First-principles data

Formula	System	Theory	Remark	lg(k<sub>rev</sub>/s⁻¹), T = 250 °C
bare W(110)	reaction C3H7O* → C3H7* + O* at a full inhibitor layer of isopropanol (bound by iPrOH → C3H7O* + ½ H2; 4.0 per nm²), 1.48 nm² cell	transition-state theory on rev-vdW-DF2//r2SCAN+rVV10	r2SCAN+rVV10 missed its lab check on layers' densities and losses; a higher saddle may lie on the way; an unconfirmed saddle; an upper limit; its electronic state is in doubt; the products may lie far above their lowest places; with estimated vibrations	0.4